DFT results

| Compound | Space group | Theory | Result | measured |
|---|---|---|---|---|
| Pr3RuO7 | No. 38 | r2SCAN shifted to the HSE06 gap | real part of the refractive index for E ∥ a at 589 nm 2.42; refractive index at 589 nm for light polarized along b 2.44; c-axis refractive index at 589 nm 2.39 | - |
| matlockite (lead chloride fluoride) | - | r2SCAN shifted to the HSE06 gap + SOC | n⊥c (λ = 589 nm) 2.22; c-axis refractive index at 589 nm 2.09 | refractive index = 2.145 (matlockite, single crystal, at 589.3 nm, in the basal plane, prism method), refractive index = 2.006 (matlockite, single crystal, at 589.3 nm, along c, prism method) |
| SrPb2Se3 | Immm | r2SCAN shifted to the HSE06 gap + SOC | real part of the refractive index for E ∥ a at 589 nm 4.08; refractive index at 589 nm for light polarized along b 4.20; c-axis refractive index at 589 nm 3.93 | - |
| Na3Y2UTe6 | C2/m | r2SCAN+rVV10 shifted to the HSE06 gap | RI at 589 nm (vibration direction 36° from a) 2.49; refractive index at 589 nm in a direction 37° from the b axis 2.51; refractive index at 589 nm nearly normal to the ab plane 2.51 | - |